Calculated properties

CuAlSTe [P1]; r2SCAN meta-GGA; energy difference ΔE with respect to the I212121 ordered configuration: 45.34 meV/atom